According to r2SCAN with HSE06 band edges, calcium-site lithium in two-layer pseudowollastonite (calcium metasilicate) (site 8f at 0.09 0.24 0.5) (remark: further charges may be stable) has a (0/-) acceptor level above the valence band of 1.85 eV and a (0/-) acceptor level below the conduction band of 4.69 eV. At the r2SCAN with HSE06 band edges level, silicon-site boron in silicon carbide (SiC) [P3m1] (site 1b at 1/3 2/3 0.2, in the growth that favours it most) (remark: further charges may be stable) shows a midgap formation energy of 1.61 eV. At the r2SCAN+rVV10 level, the (110) surface of MgZnSe2 [Pmn21] (ending in MgZnSe2 over MgZnSe2, from the bulk band edges) shows an ionization energy of 6.2 eV. According to DFT-HSE06, a (010)-oriented surface of silver pyrosulfate (Ag2S2O7) [P-1] (outermost layer O, subsurface O, from the bulk band edges) has an EA of 3.9 eV. According to DFT-r2SCAN, the germanium–nitrogen complex (Ge(Y)–N(O)) in cubic yttrium oxide [Ia-3] has a metastable (3+/2+) triple donor level above the valence band of 1.14 eV, a metastable (2+/+) double donor level above the valence band of 0.78 eV, a metastable (0/-) acceptor level above the valence band of 3.76 eV and a metastable (-/2-) double acceptor level above the valence band of 3.00 eV. At the DFT-r2SCAN level, Ta(i) migration in monoclinic hafnium oxide (charge state +2, unpaired electrons: 1) (remark: this method missed its lab check) shows a barrier height for migration in the [1 0 1] direction of 2.70 eV. At the DFT-r2SCAN level, the (0001) surface of Nb4SnC2P [P-6m2] (ending in Sn over Nb and, on the other side, ending in Nb over C) shows a surface energy γ̄ (mean of top and bottom surfaces) of 1.65 J m-2 and an average of the principal surface stresses (mean of both faces, tension positive) of 3.1 N/m. According to DFT-r2SCAN, a hole trapped by its own lattice distortion in strontium peroxide (SrO2) [Pnma] has an E_trap of 0.99 eV, a level energy relative to the VBM (E − E_VBM) of 2.30 eV, a distortion energy E_dist of 1.31 eV and a migration barrier of 0.43 eV. At the DFT-HSE06 level, a (100)-oriented surface of ordered Mg0.75Hg0.25Te [P-43m] (outermost layer half a layer of Mg, subsurface 2 Te, from the bulk band edges) shows an EA of 4.8 eV. At the r2SCAN+rVV10 level, a (001)-oriented surface of MgCu2SiTe3S [Cm] (outermost layer half a layer of Cu, subsurface 2 Te, from the bulk band edges) shows an ionization energy of 4.7 eV. At the r2SCAN+rVV10 level, TlCrTe2 [P-3m1] shows a calculated band-gap energy of 0.0 eV. At the r2SCAN with HSE06 band edges level, a nitrogen-site vacancy in La2NBr2F [Ibam] (remark: further charges may be stable) shows a ZPL position for electron capture by a center of charge +3 of 2.33 eV, a relaxation energy for electron capture in charge state +3 of 0.85 eV, an average phonon energy for electron capture in charge state +3 of 32 meV, a lower bound on the Huang–Rhys factor S for electron capture in charge state +3 of 26.2, a classical nonradiative multiphonon (NMP) barrier for electron capture in charge state +3 of 0.65 eV and a luminescence band maximum for radiative capture of an electron by the defect with charge +3 of 1.48 eV. At the r2SCAN+rVV10 level, AgGeO3 [Pmma] shows a layer-to-layer distance in the crystal of 3.76 angstrom and a closest interlayer contact distance of 2.97 angstrom. At the r2SCAN with HSE06 band edges level, cubic barium zirconate [Pm-3m] shows a p-type limit of EF − EV of 0.85 eV and an n-type pinning energy below the conduction band minimum of -0.66 eV. At the DFT-r2SCAN level, electron self-trapping in Bi6HfO16P2 [C2] (remark: no self-trapped carrier was found) shows an E_trap of 0.00 eV. According to r2SCAN+rVV10 with HSE06 band edges, Tl vacancy in Tl2SiS3 [P-1] (site 2i at 0.31 0.26 0.61) (remark: further charges may be stable) has a (0/-) acceptor level above the valence band of 0.30 eV and a (0/-) acceptor level below the conduction band of 2.34 eV. According to DFT-HSE06, a (10-10)-oriented surface of europium perchlorate (Eu(ClO4)3) [P63/m] (outermost layer half a layer of O, subsurface half a layer of O and Cl, from the bulk band edges) has an ionization energy of 10.6 eV. At the r2SCAN with HSE06 band edges level, interstitial sulfur in ordered Sc2Se0.5S2.5 [C2/m] (in the growth that favours it most) (remark: further charges may be stable) shows a midgap formation energy of 1.34 eV. According to r2SCAN+rVV10 with HSE06 band edges, interstitial thorium in thorium tetrachloride (ThCl4) [I41/amd] (remark: From another starting structure this defect rearranged the whole cell, so a lower form exists, its energies are upper limits, and its levels may be wrong) has a N_unpaired (q = +4) of 0.00, a N_unpaired (q = +3) of 1, a N_unpaired (q = +2) of 0.00, a N_unpaired (q = +1) of 1, a N_unpaired (q = -1) of 1 and a N_unpaired (q = -2) of 2. According to DFT-r2SCAN, a (110)-oriented surface of BiNiLa [F-43m] (outermost layer BiNiLa, subsurface BiNiLa) has a displacement of surface lanthanum atoms away from the middle of the slab of -0.02 angstrom, a displacement of surface nickel atoms away from the middle of the slab of -0.35 angstrom and a displacement of surface bismuth atoms away from the middle of the slab of 0.12 angstrom. According to DFT-HSE06, a boron-site vacancy in CaSiB2O6 [R-3] has a (3+/2+) triple donor level above the valence band of 0.19 eV, a (3+/2+) triple donor level below the conduction band of 7.66 eV, a (2+/+) double donor level above the valence band of 1.22 eV, a (2+/+) double donor level below the conduction band of 6.63 eV, a (+/-) transition level above the valence band of 3.23 eV and a (+/-) transition level below the conduction band of 4.63 eV. At the r2SCAN+U level, a (11-2)-oriented surface of V2CrKO7 [P2/c] (outermost layer half a layer of O, subsurface half a layer of O and O, from the bulk band edges) shows an ionization energy of 6.8 eV. At the DFT-r2SCAN level, a (20-1)-oriented surface of Ti2SrO5 [C2] (outermost layer half a layer of Sr, subsurface O, from the bulk band edges) shows an ionization energy of 5.2 eV. At the DFT-r2SCAN level, a random mixed crystal of W0.5Mo0.5B [Cmcm] shows an E_form of -0.4 eV atom⁻¹.